Crystal; System; Functional; Remark; Result
a-HfO2 on a-InGaZnO4; "added Sn atom (bonded to 6 O at 2.02 to 2.15 Å; 3.3 Å into the amorphous InGaZnO4 from the interface) at Sn on Ga's site (charge +1; 3.3 Å into the amorphous InGaZnO4 from the interface) in a stack"; r2SCAN ΔSCF on HSE06 geometries; "atoms' shifts narrowly missed their lab check; one small model of the interface; includes a wider rearrangement of the stack"; Sn 3d5/2 BE vs. amorphous InGaZnO4 VBM (calibrated to one measured line) 485.15 eV
clean (100) surface of TiN; Sn atom (bonded to 4 Cl) of intact adsorbed SnCl4, coverage 0.86 × 10¹⁴ cm⁻²; r2SCAN ΔSCF on r2SCAN+rVV10 geometries; "its lab check passed, but had no case like this; its calibration, in a metal, may not carry over"; binding energy of the Sn 3d5/2 photoemission line (zero at the Fermi level, calibrated using one measured line) 487.01 eV
bare C54-TiSi2(001); "Sn atom (in Cl2Sn; bonded to 2 Cl, and to 2 Si and 2 Ti of the surface) of reacted SnCl4 (split into Cl2Sn (on Si and Ti) and 2 × Cl (on Ti)), coverage 0.64 per nm²"; r2SCAN ΔSCF on r2SCAN+rVV10 geometries; "its lab check passed, but had no case like this; the thin slab distorts; the surface is metastable, as it has a lower form; its calibration, in a metal, may not carry over; other products may be lower"; binding energy of the Sn 3d5/2 photoemission line (zero at the Fermi level, calibrated using one measured line) 485.30 eV
hydroxylated rutile SnO2(110), 4.7 OH_t and 4.7 OH_b per nm²; "surface Sn atom (bonded to 5 O, and to S of the adsorbate; 1.9 Å below the adsorbate-free surface's top heavy atom) beside the adsorbed product of the step OH* + H2S → SH* + H2O, coverage 0.78 × 10¹⁴ cm⁻²"; r2SCAN ΔSCF on r2SCAN+rVV10 geometries; "its lab check passed, but had no case like this; its calibration, in a metal, may not carry over; the product may have lower forms"; BE(Sn 3d5/2) relative to E_vac of the surface prior to adsorption (single-line experimental calibration) 492.19 eV
pristine Al(111); "Sn atom (in C6H18N3Sn; bonded to 3 N, and to 2 Al of the surface) of reacted Sn(NMe2)4 (split into C6H18N3Sn (on Al) and C2H6N (on Al)), coverage 0.91 × 10¹⁴ cm⁻²"; RPBE ΔSCF on r2SCAN+rVV10 geometries; "its lab check passed, but had no case like this; its calibration, in a metal, may not carry over; other products may be lower"; binding energy of the Sn 3d5/2 photoemission line (zero at the Fermi level, calibrated using one measured line) 484.97 eV